Calculated properties

Crystal  Symmetry  Case  Functional  Remark  Result
triclinic HfZr3O8  P-1, #2  -  r2SCAN  -  heat of formation -3.77 eV atom⁻¹
hexagonal SrNi2Ge  P6_3/mmc, #194  -  r2SCAN  -  ωp,min over all directions 1.56 eV; plasma frequency maximized over polarization directions 6.31 eV; a-axis plasma energy ħω_p 6.31 eV; unscreened plasma frequency along b 6.31 eV; plasma frequency ωp along c 1.56 eV; rms Fermi velocity 6.05 10⁵ m/s
orthorhombic RhIr2  Immm, #71  -  r2SCAN  -  volume 14.0 Å³/atom
tetragonal Na2HgSiSe4  I-42m, #121  (1 1 0) face  r2SCAN+rVV10  -  surface energy 0.33 J/m2
orthorhombic LaAu7Al5  Imm2, #44  -  r2SCAN  -  net magnetization 0.00 μB/atom
tetragonal Cu2BeSiTe4  I-42m, #121  -  derived from HSE06, and from the study of doping limits (r2SCAN, against HSE06's band edges)  -  energy span from the hole-doping limit to the electron-doping limit 0.37 eV
orthorhombic Ti3SnN  Cmcm, #63  -  r2SCAN  -  elongation of the Wulff polyhedron 1.1; ECS flatness 1.08; fraction of the Wulff shape covered by the predominant {hkl} family 37 %; average surface energy of the equilibrium crystal shape 1.763 J/m2; formation energy at a particle size of 5 nm -0.864 eV atom⁻¹; sphericity of the Wulff shape 0.93
monoclinic SbTe2Se6  C2/m, #12  -  r2SCAN+rVV10  -  incompressibility 31 GPa
orthorhombic Co2Pd4As3  Amm2, #38  -  r2SCAN  -  shear modulus 49 GPa; tensile modulus 134 GPa
monoclinic RbTlSe3  P2_1/c, #14  -  HSE06  -  theoretical VBM–CBM gap 1.65 eV
orthorhombic BaCu3S3  Cmcm, #63  -  HSE06  -  heat of formation -0.83 eV atom⁻¹
Ti5ZnGa3  P63/mcm  -  r2SCAN  -  net magnetization 0.00 μB/atom
trigonal Y3As2Te  P-3m1, #164  interstitial hydrogen (H_i)  r2SCAN+rVV10  -  Eb of one added H atom -0.46 eV; V(host + one H atom) − V(host) 4.1 Å^3; total magnetic moment of the cell with one extra H atom relative to the pristine cell 0.00 μB
hexagonal Pt2GaSb  P-6m2, #187  -  r2SCAN  -  shear modulus 46 GPa; tensile modulus 126 GPa
trigonal GaSnO3  P-31m, #162  -  r2SCAN  -  heat of formation -1.74 eV atom⁻¹
triclinic Co3Ga4(PO4)6  P-1, #2  -  r2SCAN+U  without LO-TO splitting  highest optical phonon frequency at Γ 1227 cm-1